compound, symmetry, case, method, result
Sr3Fe2O4Br2, "I4/mmm, No. 139", -, DFT-r2SCAN, C13 20.13 GPa; C33 24.73 GPa; C44 26.79 GPa; largest atomic spin magnetic moment 3.487 Bohr magnetons; Poisson's ratio (Voigt–Reuss–Hill average) 0.203; longitudinal sound speed in the polycrystalline material 4.073 km s⁻¹
Mg3La3Pt2Pd, "P-62m, No. 189", (0001) plane strained biaxially by +1%, DFT-HSE06, DOS within ~0.2 eV of EF 0.615 states/eV per atom
La6GePb2, "Amm2, No. 38", -, DFT-HSE06, volume 32.7 Å³ per atom
LiYTi2O6, R3, -, DFT-r2SCAN, volume 10.9 Å³ per atom
C2Br3N, "Cmc21, No. 36", under 3 GPa pressure, HISS, computed band-gap energy 4.42 eV
Y2SiCrO8, "I-4, No. 82", -, mTASK, strong optical absorption onset E_onset at 10 μm⁻¹ 2.315 eV; R at 589 nm 17.08 %; refractive index n (λ = 589 nm) 2.379; extinction coefficient at 589 nm 0.243; refractive index n (λ = 193 nm) 1.855; extinction coefficient at 193 nm 0.613
CuB2GeO6, "R-3, No. 148", cell parameters taken from CdB2GeO6, DFT-r2SCAN, DOS within ~0.2 eV of EF 0.488 states/eV per atom; spin polarisation of the electronic states near the Fermi level -100 %; largest atomic spin magnetic moment 0.676 Bohr magnetons
KScTe4, "P4/nbm, No. 125", -, DFT-r2SCAN, C44 12.31 GPa; Poisson's ratio (Voigt–Reuss–Hill average) 0.255; longitudinal sound speed in the polycrystalline material 3.305 km s⁻¹; S-wave velocity of the polycrystalline material 1.896 km s⁻¹; Debye temperature ΘD from the average sound velocity 196.5 K